First-principles data

An O atom (bonded to 3 In at 2.06 to 2.09 Å) in amorphous InGaZnO4 cooled from the melt at 3 K/ps (melt-quench model no. 2, without defects) was studied in r2SCAN (remark: such values missed their lab check; a learned potential made the glass), where its ¹⁷O quadrupole coupling constant (C_Q) equals 4.45 MHz and its quadrupolar asymmetry parameter ηQ equals 0.23.